{"compound": "Nb4N2PAs", "space_group": "#187", "method": "LDA", "density of states within about 0.2 eV of the Fermi level [states/eV per atom]": 0.462}
{"compound": "NbCu2", "space_group": "#139", "method": "HSE06", "density of states within about 0.2 eV of the Fermi level [states/eV per atom]": 0.655, "mean Fermi velocity [10⁵ m/s]": 5.762, "shear modulus (Hill average) [GPa]": 49.49, "Young's modulus (Hill average) [GPa]": 133.6, "elastic constant C11 [GPa]": 210.8, "elastic constant C12 [GPa]": 119.5}